| formula | theory | result |
|---|---|---|
| substitutional Ga on Si site 3 of plane 2, with 4 Si nearest neighbors, in sample 1 of an amorphous Zr0.50Si0.50 contact to Si | HSE06 + spin-orbit coupling | E_seg (bulk → site) -0.68 eV; ΔΦ_Bn 0.319 eV |
| a (11-21) grain boundary in Ru with S in hole 1 and S in hole 2 and S for its roomy atom and S for its tight atom | r2SCAN (VASP, on a learned potential's structure, cutoff ev: 450, mesh ang: 32, semicore: True) | GB segregation energy E_seg per defect -1.93 eV |
| S-doped a-Ti0.50(Si,Ge)0.50/Si0.5Ge0.5 contact (wide sample 6, dopant on Si site 3 in plane 4, coordination: 2 Ge + 2 Si) | HSE06 + spin-orbit coupling | E_seg (bulk → site) -0.75 eV; ΔΦ_Bn -0.617 eV |
| interfacial P jump in Si(110)/SiO2 (model C, O-Si⁴⁺-O route around site 5, ∠Si-O-Si 129°/154°, strain ε = +2.4%) | r2SCAN (VASP, relaxed, arrangements: 3) | energy change ΔE of the diffusion jump -0.420 eV |
| a-Ti0.50Si0.50/Si contact sample #6 with Si-site As in the film (site #11, neighbors 5 × Ti, 2 × Si) | r2SCAN (VASP, relaxed) | E_seg (bulk → site) -0.17 eV; ΔΦ_Bn 0.003 eV; added volume ΔV from the dopant 1.92 Å3 |
| H3Si–NH2 bond insertion by AlH | CCSD(T) at the basis limit | binding energy of the pre-reaction complex 36.23 kJ mol⁻¹; insertion barrier height 28.93 kJ mol⁻¹; energy of reaction -169.51 kJ mol⁻¹ |
| Mo Σ11(113) grain boundary with O at interstitial site 1 | DFT (r2SCAN) | GB excess volume 0.383 angstrom; resistance-area product 0.984 fΩ m² |
| Al-for-Si substitution in layer 5 of a-Ti0.33(Si,Ge)0.67/Si0.5Ge0.5 interface sample 4 (site 1, NN: 1 Ge + 3 Si) | DFT (r2SCAN) | added volume ΔV from the dopant 3.31 Å3; residual ΔE after dopant removal 0.00037 eV; abs(ΔV) remaining after removal of the dopant 0.17 Å3 |
| B in a void of the film (site 2, with 1 Ti and 2 Si as neighbours) at a contact of amorphous Ti0.50Si0.50 on Si, sample 4 | r2SCAN (VASP, relaxed) | E_seg (bulk → site) -0.77 eV; ΔΦ_Bn 0.230 eV; added volume ΔV from the dopant 15.2 Å3 |
| Cu Σ19(116) GB with O_Cu at the tight site | LDA (SIESTA, on a learned potential's structure, single-ζ) | resistance-area product 0.36 fΩ m² |
| S jump along Ge–Si⁺–O (substitutional Ge at the Si⁰ site) at the model C Si(110)–SiO2 interface (entry 45: Si–Si = 2.39 Å, Si–O–Si = 141°) | r2SCAN (VASP, on a learned potential's structure, repeats: 2x2x1, spin orbit: False) | formation energy with the atom's chemical potential taken in crystalline Si -0.56 eV |
| Cu Σ5(210) GB with a vacancy at its small-volume site (2× supercell) | LDA (CP2K, on a learned potential's structure, mesh ang: 28, transmission mesh ang: 130) | resistance-area product 0.177 fΩ m² |